Simulation summary

Within transition-state theory on RPBE//r2SCAN+rVV10, the etch step (*Si)Si(OH)3 + H2O(g) + H2O(g) → *SiH + H2O(g) + Si(OH)4(g) (H2O breaking the last Si-Si back bond, with a second H2O as the proton's relay; once the site has reacted with 2 H2O) on hydrogen-terminated silicon (111) with one Si-H bond per top-layer atom (1.15 nm² slab model) (remark: r2SCAN+rVV10 missed its lab check on barriers) is found to have a log10 of the rate constant of crossing the barrier in s⁻¹ (from an intermediate, 25 °C) of -13.4, a log10 of the rate constant of crossing the barrier in s⁻¹ (from an intermediate, 250 °C) of -3.0 and a log10 of the rate constant of crossing the barrier in s⁻¹ (from an intermediate, 600 °C) of 2.5.